[DFT-HSE06] regular Si-Si bond with added H and NH2 near the interface of nitrided SiO2 on Si(001), in the silicon, 1.2 Å away from interface 1 (remark: one site in one model; a lower structure may be missing; not checked against measurements): ΔE_pass vs. H2 and N2 molecules, Fermi level at the Si midgap (exothermic < 0) = -0.86 eV, passivation reaction energy (negative if exothermic) from NH3 (Fermi level at mid-gap of Si) = 0.25 eV